Task: estimate the DFT (PBEsol) result for Zn substituting for In in a sheet of InTe (1 in 18) (remark: doubtful).
Answer: total spin moment m_s of the cell 0.500 μ_B and maximum site-projected spin moment 0.034 μ_B

Q: What does DFT (PBE) give for a (0001)-oriented 4H-germanium surface (6.6 Å film, hydrogen-capped)?
A: The electron affinity is 3.89 eV.

Q: What does DFT (PBE) give for a (110)-oriented bcc indium metal surface (13.2 Å film) (remark: doubtful: it includes the strain energy of another functional's geometry)?
A: The surface energy is 0.32 J/m^2.
In experiments on In (I4/mmm), the mean surface energy is 0.63 J/m² (generally measured just below melting point).

Task: estimate the PBE+D3(BJ) result for SSe2 [C2, monoclinic].
Answer: average volume per atom 23.5 Å³ per atom